Simulation summary

With r²SCAN+rVV10, we obtain for a manganese adatom on magnesium (0001) a distance to the nearest Mg atom (at its lowest site) of 2.86 Å, a height above the clean surface's outermost atom (at its lowest site) of 2.05 Å and a magnitude of its Hirshfeld spin moment (at its lowest site) of 5.01 μB.